Formula & Space group & System & Method & Remark & Result \\
\hline
monoclinic hafnium oxide & - & defect pair of fluorine substituting for oxygen and barium substituting for hafnium, charge -3, on the O site with 3 Hf at 2.04 to 2.14 Å, atom: Hf with 1 F at 2.04 Å and 6 O at 2.11 to 2.32 Å, 2.0 Å from the defect & r2SCAN ΔSCF & such values missed their lab check, which had only other elements; the frozen core may make Hf's shifts 10 to 20% too large & change in hafnium 4f binding energy from its perfect-crystal value -1.64 eV; initial-state Hf 4f binding-energy shift with respect to the pristine crystal -0.81 eV; final-state relaxation contribution to the Hf 4f BE shift from the perfect-lattice value -0.83 eV \\
HfSiO4 on Si(001) & - & Hf atom (bonded to 4 O at 1.92 to 2.27 Å and 1 Si at 2.81 Å; 2.0 Å from the defect's centre; 1.6 Å into the amorphous HfSiO4 from the interface) at an O vacancy (charge 0; 2.8 Å into the amorphous HfSiO4 from the interface) in a stack & PBEsol ΔSCF on HSE06 geometries & atoms' shifts narrowly missed their lab check; one small model of the interface; includes a wider rearrangement of the stack; atoms move off their sites; without the defect, a final state kept from drawing electrons into an empty level; a final state kept from drawing electrons into an empty level; the frozen core made Hf's shifts 21% too large in test molecules & Hf 4f binding energy shift with respect to the same atom without the defect -0.49 eV; initial-state part of the defect-induced Hf 4f BE shift (same atom, with vs. without the defect) -0.24 eV; screening part of the defect-induced Hf 4f core-level shift (same atom, with vs. without the defect) -0.25 eV \\
amorphous HfO$_2$ on single-layer WSe$_2$ & - & Hf atom (bonded to 6 O at 1.94 to 2.55 Å; 1.9 Å from the defect's centre; 2.4 Å into the amorphous HfO2 from the interface) at an O vacancy (charge 0; 4.2 Å into the amorphous HfO2 from the interface) in a stack & HSE06 ΔSCF on HSE06+D3(BJ) geometries & atoms' shifts narrowly missed their lab check; one small model of the interface; the frozen core made Hf's shifts 21% too large in test molecules & Hf 4f core-level shift with respect to the mean binding energy in the interior of a-HfO$_2$ without the defect -0.86 eV \\
α-Al2O3 & R-3c & F on O's site next to Hf on Al's site, charge 0, atom: Hf with 5 O at 2.05 to 2.13 Å, 1 F at 2.17 Å and 1 Al at 2.62 Å, part of the defect & HSE06 ΔSCF on r2SCAN geometries & such values missed their lab check, which had only other elements; the frozen core may make Hf's shifts 10 to 20% too large & ΔE$_B$(Hf 4f) relative to Hf_Al (q = +1) -2.60 eV \\
HfO$_2$ (monoclinic, (001) orientation) on SiO$_2$ (amorphous) & - & Hf atom (bonded to 6 O at 2.02 to 2.24 Å; 2.1 Å from the defect's centre; 4.0 Å into the monoclinic HfO2 from the interface) at an O vacancy (charge -1; spin moment 1 μB; 2.5 Å into the monoclinic HfO2 from the interface) in a stack & PBEsol ΔSCF on HSE06 geometries & atoms' shifts narrowly missed their lab check; one small model of the interface; the mean of any spin-split line; includes a move of the unpaired electrons, which photoemission may not show; the frozen core made Hf's shifts 21% too large in test molecules & Hf 4f BE shift vs. the mean BE inside defect-free m-HfO$_2$ -1.38 eV \\
amorphous HfO$_2$ on single-layer MoS$_2$ & - & Hf atom (bonded to 7 O at 2.06 to 2.27 Å; 3.0 Å from the defect's centre; 2.9 Å into the amorphous HfO2 from the interface) at interstitial H (charge +1; 5.4 Å into the amorphous HfO2 from the interface) in a stack & HSE06 ΔSCF on HSE06+D3(BJ) geometries & atoms' shifts narrowly missed their lab check; one small model of the interface; the frozen core made Hf's shifts 21% too large in test molecules & Hf 4f binding energy shift with respect to the same atom without the defect 0.46 eV \\
ordered Hf$_{0.5}$Zr$_{0.5}$O$_2$ & Pc & defect pair of yttrium substituting for zirconium and nitrogen substituting for oxygen, polar orthorhombic phase, Hf and Zr in alternate (001) planes, charge 0, on the O site with 2 Hf at 2.04 to 2.13 Å and 1 Zr at 2.17 Å, atom: Hf with 6 O at 2.05 to 2.21 Å and 1 N at 2.14 Å, 2.1 Å from the defect & HSE06 ΔSCF on r2SCAN geometries & such values missed their lab check, which had only other elements; the frozen core may make Hf's shifts 10 to 20% too large & change in hafnium 4f binding energy from its perfect-crystal value -0.36 eV \\